First-principles data

RPBE ΔSCF on r²SCAN+rVV10 geometries gives a surface Ru atom (bonded to 6 Al and 4 Ru, and to O of the adsorbate; level with the adsorbate-free surface's top heavy atom) beside reacted SiMe3(OMe) (split into C3H9OSi (on Al and Ru) and CH3 (on Al and Ru)) on clean RuAl(110) slab (surface coverage 1.00 nm⁻²) (remark: its lab check passed, but had no case like this; other products may be lower) a Ru 3d5/2 CLS relative to the substrate component of -0.06 eV.